First-principles data

Crystal; Symmetry; expt.; Theory; Remark; Ratio of bulk modulus to shear modulus; Longitudinal wave speed c_L [km s⁻¹]; Shear wave velocity [km s⁻¹]; Average sound velocity [km s⁻¹]; Debye temp. [K]; κ_min [W/(m·K)]
C8H4Br6; C2/c; -; r²SCAN+rVV10; -; 2.41; 2.43; 1.26; 1.41; 163; 0.42
NiV3P4O16; Pm; -; r²SCAN+U; -; 1.25; 6.23; 3.88; 4.28; 568; 1.5
Au5Ca6Ge; Cmmm; -; r²SCAN; metallic, and in good metals electrons carry most of the heat; 2.15; 3.41; 1.83; 2.04; 212; 0.48
δ-WO3; -; WO3 (phase not stated): Debye temperature = 380 K (1 to 55 K, calorimetric, heat capacity); r²SCAN; -; 0.98; 3.72; 2.45; 2.68; 337; 0.85
Sr2Ag2In; C2/c; -; r²SCAN; metallic, and in good metals electrons carry most of the heat; 2.43; 3.23; 1.67; 1.86; 182; 0.39
chalcopyrite NaPN2; I-42d; -; r²SCAN; -; 1.54; 9.16; 5.41; 5.99; 808; 2.3
Sn2Sc; Cmcm; -; r²SCAN; metallic, and in good metals electrons carry most of the heat; 1.68; 4.31; 2.49; 2.76; 286; 0.63
In3Tl2I5; C2/m; -; r²SCAN+rVV10; -; 2.78; 2.18; 1.07; 1.21; 104; 0.20